Computed values

| Crystal | System | Functional | Remark | Quadrupole coupling C_Q of ⁷¹Ga [MHz] |
|---|---|---|---|---|
| low-density amorphous InGaZnO4 (4.75 g/cm³) | Ga atom (bonded to 4 O at 1.83 to 1.88 Å), defect-free, quenched sample 5 | LAK on r²SCAN geometries | such values missed their lab check; a learned potential made the glass | -20.3 |